Task: estimate the r2SCAN result for a Br_{I} (q = 0) center in Cu2HgBr3I [P1] (supercell size: 35 atoms).
Answer: calculated largest spacing between adjacent energy levels near the Fermi level 0.524 eV and calculated energy gap between occupied and unoccupied states 0.524 eV

Task: estimate the PBEsol result for K substituting for Sr (next to 5 F and 4 O) in Sr2MnO3F [P4/nmm] (25% K) (remark: not the ground state).
Answer: mean density of states in a window of roughly ±0.4 eV centred on EF 0.168 states/eV per atom, spin polarisation near the Fermi level 66.94 %, cell spin magnetic moment 6.929 Bohr magnetons and highest spin moment of any atom 2.902 Bohr magnetons

Q: What does r2SCAN give for the (110) face of Mg3PtAu2 [P4/mmm] (film 9.0 angstroms in thickness)?
A: The work function φ is 4.10 eV.

Task: estimate the r2SCAN result for the (101) surface of CrRh2 [I4/mmm] (12.9 Å film).
Answer: surface energy 2.56 J/m^2

Task: estimate the PET-OMAD-S (machine-learned potential) result for a Bi_{Se} center (4-fold site) in CuBSe2 [C2/m] (on 1 of 16 sublattice sites).
Answer: ΔE_sub 1.30 eV

Q: What does optB88-vdW give for a Si_{Ge} center in BaAl2Ge2 [I4/mmm] (on 1 of 10 sublattice sites)?
A: The mean density of states in a window of roughly ±0.4 eV centred on EF is 0.242 states/eV per atom.

Q: What does PET-MAD-S 1.6+D3(BJ) (machine-learned potential) give for Al7GeC4O4 [Cm] (dopants close together)?
A: The binding energy Eb of the defect pair (negative for attraction) is -0.048 eV.

Q: What does r2SCAN give for Ni substituting for Cu (site 2 of 2) in Cu3Al [Pmmn] (1 in 24)?
A: The mean density of states in a window of roughly ±0.4 eV centred on EF is 0.302 states/eV per atom.

Q: What does HSE06 give for the (11-20) face of LaAlWO6 [P312] (film 10.1 angstroms in thickness)?
A: The calculated band gap is 4.38 eV.

Q: What does HSE06 give for PbHgSeS [Pm]?
A: The average volume per atom is 28.5 Å³/atom.

Q: What does vdW-DF-cx give for the (11-20) surface of Fe3Ga2 [R-3m] (8.1 Å film)?
A: The calculated band gap is 0.00 eV.

Task: estimate the r2SCAN result for a Ni_{Zn} center in ordered Zr0.5Ti0.5Zn2 [F-43m] (on 1 of 16 sublattice sites) (remark: doubtful).
Answer: cell spin magnetic moment 9.975 Bohr magnetons

Q: What does r²SCAN+rVV10 give for a Mn_{V} center in TiVCl6 [C2/m] (on 1 of 4 sublattice sites)?
A: The cell spin magnetic moment is 2 Bohr magnetons and the highest spin moment of any atom is 4.463 Bohr magnetons.

Q: What does PBEsol+DMFT give for a Pd_{Li} center in CsLi2BiBr6 [R-3] (on 1 of 6 sublattice sites)?
A: The maximum dynamically screened moment of a d shell in the paramagnetic state is 0.762 Bohr magnetons and the largest unscreened (instantaneous) d-shell local moment is 0.900 Bohr magnetons.

Task: estimate the mTASK result for the (100) face of BaSe2S [P-42_1m] (film 14.1 angstroms in thickness).
Answer: calculated min. direct gap 2.066 eV

Task: estimate the PBEsol result for the (001) face of MgIrO4 [P2_1/c] (film 7.5 angstroms in thickness).
Answer: work function φ 5.78 eV

Q: What does r²SCAN+D3(BJ) give for a 2D sheet of ordered W0.4Mo0.6S1.8Se0.2 [Cm] (2 ML)?
A: The cleavage energy is 0.48 J/m^2.

Task: estimate the PBEsol result for an Ag_{Pd} center (site 3 of 3) in Sr2Pd4Sn3As [P-4m2] (on 1 of 16 sublattice sites).
Answer: mean density of states in a window of roughly ±0.4 eV centred on EF 0.481 states/eV per atom

Task: estimate the PBEsol result for the (100) face of Ca2CdSb2 [Cmc2_1] (film 9.2 angstroms in thickness).
Answer: ionization potential (IP) 4.07 eV

Q: What does r2SCAN give for a Zn_{Mg} center (4-fold site) in Mg2Ge3O8 [P6_3mc] (on 1 of 4 sublattice sites)?
A: The lattice parameter a is 5.750 Å, the cell parameter along the c axis is 9.304 Å, the avg. dopant–NN distance (4 neighbors) is 1.952 Å and the atomic volume change ΔΩ/Ω0 is -0.120 %.

Task: estimate the r2SCAN result for Ge substituting for Nb in ferroelectric LiNbO3 [R3c] (1 in 8).
Answer: lattice parameter a 5.111 Å, cell parameter along the c axis 13.78 Å, avg. dopant–NN distance (6 neighbors) 1.914 Å and atomic volume change ΔΩ/Ω0 -1.787 %

Q: What does r2SCAN give for a (110) film of Ti2TaMo3 (about 9 Å thick, with W for the outermost Ti)?
A: The mean density of states in a window of roughly ±0.2 eV centred on EF is 0.783 states/eV per atom.

Task: estimate the HSE06 result for KLi2As [R-3m].
Answer: electron band mass 0.22 mₑ

Task: estimate the r2SCAN result for a Cu_{i} (q = 0) center in LuF3 [Pm-3m] (supercell size: 32 atoms) (remark: doubtful: two programs disagree under PBEsol).
Answer: highest spin moment of any atom 0.556 Bohr magnetons

Q: What does optPBE-vdW give for the (11-20) face of ZrNb2WN4 [P3m1] (film 5.9 angstroms in thickness)?
A: The mean density of states in a window of roughly ±0.2 eV centred on EF is 0.609 states/eV per atom.

Task: estimate the BEEF-vdW result for the (101) surface of YScSn [P4/nmm] (7.7 Å film).
Answer: work function φ 2.80 eV

Task: estimate the r2SCAN result for Ti8O15 [P-1].
Answer: mean density of states in a window of roughly ±0.4 eV centred on EF 0.413 states/eV per atom, spin polarisation near the Fermi level 43.18 % and highest spin moment of any atom 0.323 Bohr magnetons

Q: What does r2SCAN give for FePt5Ni6 [Immm]?
A: The enthalpy of formation is -0.15 eV atom⁻¹.

Task: estimate the HISS result for a (110) thin film of HfAuAg (approximately 8 Å thick, with Hg on the outermost Ag sites).
Answer: calculated band gap 0.00 eV

Q: What does PBEsol give for a neutral Ga vacancy (9-fold site) in Sc3IrGa5 [P31m] (27-atom cell)?
A: The mean density of states in a window of roughly ±0.4 eV centred on EF is 0.441 states/eV per atom.

Q: What does PET-OMat-S+D3(BJ) (machine-learned potential) give for Ge substituting for As (site 1 of 2) in In2Ga2PAs3 [C2] (1 in 12)?
A: The ΔE_sub is 0.94 eV.

Q: What does PET-OMAD-S (machine-learned potential) give for a C_{S} (q = 0) center in Hf4C3S [P6_3/mmc] (48-atom supercell, elemental reference states)?
A: The energy of formation is 2.85 eV.